Calculated properties

ωB97M-V/SMD//B3LYP-D4 run on the aqueous cleavage of the Si-H bond of Si(SiH3)3-H (a cluster model of silicon) by water, 1 further explicit water, in pure water, direct path with no adduct (remark: this method missed its lab check) finished: electronic complexation energy (reactant complex minus separated reactants) = -14.6 kJ mol⁻¹, apparent electronic barrier ΔE‡ from the separated reactants, Si-O forms, Si-H breaks and 2 H transfers = 139.6 kJ mol⁻¹, electronic energy of the post-reaction complex with respect to the separated reactants = -34.8 kJ mol⁻¹
ωB97M-V/SMD//B3LYP-D4 run on the aqueous oxidation of the Si-P bond of SiH2(OH)-PH2 (a cluster model of phosphorus-doped silicon) by peracetic acid with HF, 3 further explicit waters, etchant at 1 mol/L, its parts already together, multistep oxidation (remark: this method missed its lab check) finished: electronic complexation energy (reactant complex minus separated reactants) = -34.9 kJ mol⁻¹, electronic energy change from the isolated reactants to the first TS (silicon–oxygen bond formation and hydrogen transfer) = 11.8 kJ mol⁻¹, ΔE_elec of the intermediate (adduct) vs. separated reactants = 11.1 kJ mol⁻¹, electronic energy of the second transition state relative to the separated reactants (P-O forms, Si-P breaks, O-O breaks and 2 H transfers) = 37.1 kJ/mol, electronic energy of the post-reaction complex with respect to the separated reactants = -476.7 kJ mol⁻¹
ωB97M-V/SMD//B3LYP-D4 run on Ti(NH2)3-NHTi(NH2)3, a cluster model of N-rich titanium nitride, undergoing aqueous Ti-N bond cleavage by HCl, 3 additional explicit water molecules, 1 M preassociated etchant, direct pathway without adduct formation (remark: this method missed its lab check; includes the metal's uptake of water; the metal may hold too few waters; forms with a further bridge, which can be much lower, were left out) finished: electronic complexation energy (reactant complex minus separated reactants) = -546.6 kJ mol⁻¹, electronic barrier to Ti–N bond scission measured from the separated reactants = -472.9 kJ mol⁻¹, electronic energy of the post-reaction complex with respect to the separated reactants = -521.8 kJ mol⁻¹
ωB97M-V/SMD//B3LYP-D4 run on the aqueous oxidation of the Si-Si bond of SiH3-SiH3 (a cluster model of silicon) by H2O2, no further explicit waters, etchant at 1 mol/L, one-step oxidation (remark: this method missed its lab check) finished: electronic complexation energy (reactant complex minus separated reactants) = -10.2 kJ mol⁻¹, electronic energy of the transition state relative to the separated reactants (2 Si-O bonds form, Si-Si breaks and O-O breaks) = 116.3 kJ/mol, electronic energy of the post-reaction complex with respect to the separated reactants = -526.5 kJ mol⁻¹